Compound  Symmetry  System  Theory  Result
Cs3SeI  Pnma  -  HSE06  calculated energy gap 2.11 eV
CaMn<sub>2</sub>Ge<sub>2</sub>  I4/mmm  double counting: fixed, kelvin: 600  PBEsol+DMFT at 600 K with a fixed double counting  magnetic-ion share of the DMFT DOS at the gap edge where that share is smaller (0 if gapless or if a wide band sets the gap) 0.0 %
CaPbP2Se6  Pc  -  r2SCAN+rVV10  calculated density 5.12 g/cm^3; E<sub>coh</sub> 3.60 eV/atom
CeRh<sub>4</sub>In<sub>3</sub>  P4/mmm  -  PBE  elastic shear modulus 19.7 GPa; elastic modulus (E) 56 GPa
ScPuS<sub>3</sub>  Pnma  -  r2SCAN+rVV10  formation energy per atom -2.17 eV/atom
Li<sub>3</sub>Ga<sub>2</sub>BH<sub>12</sub>  P1  -  a learned potential, on a structure that the potential relaxed and DFT didn't  V<sub>MLIP</sub> (MLIP-relaxed geometry, not DFT-relaxed) 10.21 Å^3/atom; MLIP energy above competing phases (MLIP-relaxed structure, no DFT relaxation) 38 meV atom⁻¹
SnP2Se2S4  P1  gap: HSE06, wavelength: 589, thickness: 500  r2SCAN with independent particles and HSE06's gap, at long wavelengths  static refractive index in the independent-particle approximation 2.75; long-wavelength birefringence in the independent-particle approximation 0.296
BaGa<sub>2</sub>SnSe<sub>6</sub>  P1  -  r2SCAN+rVV10  mean atomic volume 27.7 Å^3/atom